{"formula": "TiCrMn2Rh12", "sg": "I4/mmm", "xc": "PBEsol+DMFT", "largest lasting magnetic moment of any d shell in the paramagnetic regime [μ_B]": 3.595, "max. d-shell μ_inst [μ_B]": 3.775}
{"formula": "Rb2CuNiF6", "sg": "Fm-3m", "xc": "DFT (PBEsol)", "density of states N(E) averaged over approximately E_F ± 0.2 eV [states/eV per atom]": 0.206, "spin polarization P close to the Fermi level [%]": 98.11, "maximum local spin moment [μ_B]": 1.293}